Simulation summary

When the reaction [C5H7O2]* + RuCpEt(CO)2 → [C5H7O2]Ru(C5H5)Et(CO)* + CO (RuCpEt(CO)2 = dicarbonyl(cyclopentadienyl)(ethyl)ruthenium) at a full inhibitor layer of acetylacetone (enol) (bound by Hacac + NH2* → C5H7O2* + NH3; 3.4 per nm²) on amorphous Si3N4 with 4.3 NH2 and 4.3 NH per nm² (1.16 nm² cell, gas at 10 Pa) is calculated with transition-state theory on optB88-vdW//r²SCAN+rVV10 (remark: not checked against measurements; an unconfirmed saddle; its edge-sharing tetrahedra may be unusually reactive; one patch of a glass that a learned potential made; the slab has a lower form; with estimated vibrations), the Arrhenius activation energy of the reaction from the adsorbed state at 250 °C is 2.11 eV, the log10[k(250 °C)/s⁻¹] for the adsorbed precursor state reacting is -8.9, the lg(k_rev/s⁻¹), T = 250 °C is 10.0 and the log10 of the reaction probability at 250 °C is -20.0.
When S at the 52.2° Σ75 (3 -4 0)/(2 -11 10) asymmetric GB in bcc Mo (lowest-energy solute arrangement identified, 1.34 per nm²) is calculated with DFT (r2SCAN), the nearest-neighbour S–Mo spacing (minimum) is 2.32 Å, the average Bader charge of the S solute atoms is -1.23 e and the average Voronoi volume per S solute atom is 13.3 Å^3.
We ran PBEsol ΔSCF on r²SCAN geometries on a Mg_Si center in α-quartz silicon dioxide (space group P3221) (charge -2, atom: Si with 4 O at 1.55 to 1.65 Å, 3.1 Å from the defect) (remark: such values missed their lab check; the frozen core may make Si's shifts 10 to 20% too large) and found that its change in silicon 2p binding energy from its perfect-crystal value is -2.57 eV.
When zinc blende GaN with Sc on 41.7% of the cation sites (stress-free, one quasi-random Ga28Sc20N48 cell) is calculated with HSE06 on r²SCAN+rVV10 geometries (remark: this method missed its lab check), the calculated VBM–CBM gap (counting any defect levels) is 3.9 eV.
We ran r²SCAN on HSE06 geometries on a Va_Hf center in polar orthorhombic hafnium dioxide (space group Pca21) (charge -3, spin 1/2, about C1 symmetry, nucleus: Hf with 7 O at 2.00 to 2.31 Å, 4.15 Å from the atom with the most spin) (remark: this charge is never the stable one; the electron may be partly the host's own; the isotropic part lacks core polarization) and found that its isotropic component of the ¹⁷⁷Hf hyperfine tensor is 17.8 MHz and its axial hyperfine constant b of hafnium-177 with A∥ = a + 2b is 3.40 MHz.
When ZnEt2 adsorbed on Si0.5Ge0.5(100)-(2×1), with one H on each dimer atom (coverage 0.82 per nm², reacted: split into ZnC2H5 (on Ge) and C2H5 (on Si), 1 Zn-C bond opened) is calculated with RPBE-D3//r²SCAN+rVV10 (remark: not checked against measurements; one random arrangement of the alloy; other products may be lower), the reaction energy for chemisorption from the gas, with reaction at the surface (negative = exothermic) is -0.94 eV.
When an O atom (bonded to 1 Ga and 2 Zn; 3.65 Å from the defect) at an O vacancy (charge 0; the missing O was bonded to 1 In and 2 Ga; nearest metals Ga at 1.5 Å, Ga at 1.7 Å, In at 2.4 Å, In at 3.2 Å and Ga at 3.6 Å) in InGaZnO4 (amorphous, quench rate = 3 K/ps) is calculated with DFT (r2SCAN) (remark: such values missed their lab check; a learned potential made the glass), the NQCC C_Q for ¹⁷O is 4.79 MHz and the quadrupolar asymmetry parameter ηQ is 0.34.
We ran rev-vdW-DF2 on the reaction cyclo[C(C)CHCHCHCH]* → CHCHCHC(C)CH* on Ni-terminated δ-Ni2Si(100) (axes b < a < c) and found that its stretched C–C distance of the dissociating bond in the transition state is 2.11 Å, its magnitude of the imaginary frequency at the transition state in the rigid-slab approximation is 318 1/cm, its Q_ads^TS (Bader, net) is -1.90 e and its ZPE correction to the forward barrier is -0.11 eV.
We ran DFT (r2SCAN) on a Bi atom occupying an Al lattice site in alpha-aluminium oxide (space group R-3c, rhombohedral) (charge -2, atom: O with 3 Al at 1.81 to 1.91 Å, 1 Bi at 2.15 Å and 1 O at 2.28 Å, 2.2 Å from the defect) and found that its QTAIM atomic charge of O in the ground state is -1.58 e and its shift in the QTAIM atomic charge of O from its value in the defect-free crystal is 0.09 e.
When triclinic tungstic oxide is calculated with optB88-vdW//rev-vdW-DF2 (remark: not checked against measurements; has imaginary modes), the free energy of formation at 200 °C from solid tungsten and O2 gas at 1 bar, with harmonic phonons is -2.043 eV atom⁻¹, the free energy of formation at 300 °C from solid tungsten and O2 gas at 1 bar, with harmonic phonons is -1.977 eV atom⁻¹ and the free energy of formation at 400 °C from solid tungsten and O2 gas at 1 bar, with harmonic phonons is -1.912 eV atom⁻¹.
We ran RPBE ΔSCF on r²SCAN+rVV10 geometries on a Cl atom (bonded to Ta, and to 2 Rh of the surface; one of 2 alike) of intact adsorbed TaCl5 on adsorbate-free Rh (111) facet (adsorption density 1.01 nm⁻²) (remark: its lab check passed, but had no case like this) and found that its Fermi-referenced Cl 2p3/2 XPS binding energy calibrated to a single measured peak is 198.76 eV.
When the reaction [C6H5N]H* + TiCl4 → [C6H5N]TiCl3* + HCl at a full inhibitor layer of aniline (bound by aniline → C6H6N* + ½ H2; 4.5 per nm²), less one molecule per cell, on bare (100) face of TiN (in-plane cell area 1.78 nm², pressure of the gas 10 Pa) is calculated with transition-state theory on r²SCAN+rVV10 (remark: not checked against measurements; a lower path may exist; from a constrained structure, not a true saddle; the top may be a constrained point on the way into the layer; with estimated vibrations), the lg(r_net / s⁻¹) per site, competing pathways excluded, T = 150 °C is -17.9, the lg(r_net / s⁻¹) per site, competing pathways excluded, T = 250 °C is -11.9 and the lg(r_net / s⁻¹) per site, competing pathways excluded, T = 350 °C is -7.9.